First-principles data

* β-SrCN2 (R-3m): r²SCAN+rVV10 net magnetization 0.00 μB/atom
* VRuLa2O6 (P21/c, #14): r2SCAN meta-GGA net magnetization 0.10 μB/atom
* Sb2Te3 (P-3c1, #165): r²SCAN+rVV10 net magnetization 0.00 μB/atom
* Ra5Hg3Sb (I4/mmm): r²SCAN+D4 net magnetization 0.00 μB/atom